Simulation summary

amorphous HfO<sub>2</sub> after 10.0 per nm² O-to-2 F replacements on the bare surface, recoil ejection of HfF from the surface, kick along the outward normal to the group HfF as a whole with ligands that it shared with its neighbours, which has 5 Hf-O, 2 Hf-F and 1 F-Hf bonds to the surface and whose Hf lies 3.97 Å below the highest atom, 1.19 nm² cell at 0 K
functional: PBEsol on r2SCAN geometries
remark: not checked against measurements; a learned potential made the glass
energy required to fully detach neutral HfF without re-optimisation of either fragment: 20.43 eV